First-principles data

When RhIrPd2 (space group R3m) is calculated with DFT-r2SCAN, the computed bandgap is 0.00 eV.
We ran r2SCAN+U shifted to the HSE06 gap on ErCrTeO6 (space group P-31c) and found that its RI at 589 nm (polarization ⊥ c) is 2.00 and its c-axis refractive index at 589 nm is 1.91.
We ran r2SCAN+U on BaDy2NiO5 (space group Immm) and found that its E(VB) − E(VB−1) in the spin channel of the valence-band maximum is 0.35 eV.
When B2Rh5SiY2 (space group P4/mbm, no. 127) is calculated with DFT-r2SCAN, the real part of the dielectric function at 633 nm is 5.9 and the absorptive part ε_2 of the complex permittivity for 633 nm light is 18.
We ran r2SCAN+rVV10 on CsKSiOSe2 (space group P-1) and found that its effective hole mass 24° away from the [1−11] direction is 0.65 m_e, its effective hole mass 3° away from the [10−1] direction is 2.1 m_e and its effective hole mass 5° away from the [111] direction is 40 m_e.
When NiFeF4 (space group Pnc2) is calculated with DFT-HSE06, the max abs(m) in Fe atomic spheres is 3.47 μB and the max abs(m) in Ni atomic spheres is 1.76 μB.
When SrCaSiS4 (space group P21/m) is calculated with DFT-r2SCAN, the pressure coefficient of the band gap dE_g/dP is -51.6 meV/GPa, the computed hydrostatic deformation potential of the gap (dE_g/dlnV) is 2.09 eV and the modulus of hydrostatic compression is 40.5 GPa.
When Ba3Bi2O9W (space group P-3c1, no. 165) is calculated with DFT-r2SCAN, the EFG tensor eigenvalue V_zz for Bi is -16.4 ×10²¹ V/m², the Bi quadrupolar asymmetry parameter η_Q is 0.00, the modulus of the bismuth nuclear quadrupole coupling e²Qq/h is 167 MHz, the highest Bi NQR frequency is 27.8 MHz, the EFG tensor eigenvalue V_zz for W is 1.27 ×10²¹ V/m² and the W quadrupolar asymmetry parameter η_Q is 0.00.
When Sc4Ru2Cu (space group R-3m) is calculated with DFT-r2SCAN, the reflectivity at 450 nm is 50 %, the reflectivity at 550 nm is 55 %, the reflectivity at 633 nm is 60 % and the reflectivity at 650 nm is 60 %.
We ran DFT-r2SCAN on Hf2InRu (space group P4/mmm, no. 123) (remark: metallic, and in good metals electrons carry most of the heat) and found that its B/G ratio is 3.08, its longitudinal sound velocity v_L is 3.90 km s⁻¹, its speed of sound (transverse waves) is 1.86 km s⁻¹, its average sound velocity is 2.09 km s⁻¹, its Debye temperature θ_D is 231 K and its minimum lattice thermal conductivity κ_min is 0.59 W/m·K.
We ran DFT-r2SCAN on Ag2BiCa8 (space group C2/m, no. 12) and found that its ε_2^inter(0.5 eV) is 62, its ε_2^inter(0.75 eV) is 44, its ε_2^inter(1 eV) is 30, its ε_2^inter(1.25 eV) is 23, its ε_2^inter(1.5 eV) is 16 and its ε_2^inter(2 eV) is 8.2.
When Ru2Ta2Zr (space group Cmcm, no. 63) is calculated with DFT-r2SCAN, the DOS at E_F with SOC is 0.60 per eV per atom and the E_coh (SOC) is 6.98 eV per atom.